First-principles data

When IrNiSb (P6₃/mmc) is calculated with r2SCAN, the net magnetization is 0.00 Bohr magnetons per atom.
When GaCd₇Mg₂₃CuO₃₂ (Cm) is calculated with r²SCANh, the calculated energy band gap is 1.17 eV.
We ran r2SCAN on Fe₆Ge₂B (P6̄2m) and found that its cell volume per atom is 11.4 Å^3/atom.
We ran r2SCAN on Pt₄Zr₃As₄ (P4̄3m) and found that its E_form is -0.92 eV per atom.
When Zn₂Cu₃RhCa₆As₆ (P6̄2m) is calculated with HSE06, the calculated energy band gap is 0.00 eV.
When SrPdF4 (I4/mcm) is calculated with r2SCAN, the ρ is 4.95 g/cm^3, the signed distance to the hull of all other phases (positive above) is -5 meV/atom and the cohesive energy (E_coh) is 4.39 eV per atom. Experiment gives it a density of 4.97 g/cm³ (KBrF4 type, pycnometry).
We ran r2SCAN on the (11-20) surface of Lu2ReAl3 (P63/mmc) and found that its electron work function is 3.90 eV.
When BaYSn2Se (P4/nmm) is calculated with r²SCAN+rVV10, the ρ is 5.97 g/cm^3, the signed distance to the hull of all other phases (positive above) is 189 meV/atom, the cohesive energy (E_coh) is 4.42 eV per atom and the density of states at the Fermi level is 0.44 per eV per atom.